Calculated properties

Task: estimate the optB88-vdW//r2SCAN+rVV10 result for an inhibitor layer of benzoic acid (bound by PhCOOH → C7H5O2* + ½ H2) on bare Mo(110) (1.54 nm² cell) (remark: r2SCAN+rVV10 missed its lab check on layers' densities and losses).
Answer: coverage-dependent reaction energy per added molecule (0 to 0.7 molecules per nm²) -4.21 eV, coverage-dependent reaction energy per added molecule (0.7 to 1.3 molecules per nm²) -3.97 eV, coverage-dependent reaction energy per added molecule (1.3 to 2 molecules per nm²) -4.16 eV and coverage-dependent reaction energy per added molecule (2 to 2.6 molecules per nm²) -1.78 eV

Task: estimate the optB88-vdW//rev-vdW-DF2 result for the reaction Al(N(CH3)2)(iPr-amd)* → Al(iPr-amd)* + N(CH3)2* on Al-terminated θ-CuAl2(001) (iPr-amd: N,N'-diisopropylacetamidinate) (remark: the same calculation in rev-vdW-DF2 missed its lab check).
Answer: Ea from the adsorbed reactant 1.05 eV